Computed values

Formula	Case	Theory	Remark	EA [eV]
Ge2Bi2S5	sheet, on the lattice of Ge2Bi2Se5	TASK	-	5.06
GaB3N2P2	sheet, +2% uniaxial strain in its plane, at right angles to a shortest lattice vector, other dimensions held	PBEsol	doubtful	3.65